{"compound": "CdHg5S6", "space_group": "P1", "system": "Ag substituting for Cd, 1 in 4", "method": "DFT (LDA)", "remark": "doubtful", "total magnetization of the cell [μ_B]": 0.000, "maximum local spin moment [μ_B]": 0.000}
{"compound": "FePtMn6", "space_group": "P-6m2", "method": "DFT (PBEsol)", "mass density [g cm⁻³]": 11.09, "average nearest-neighbor distance [Å]": 2.410, "lattice parameter a [Å]": 5.038, "lattice constant c [Å]": 3.955, "avg. distance from Mn to its 12 NNs [Å]": 2.481}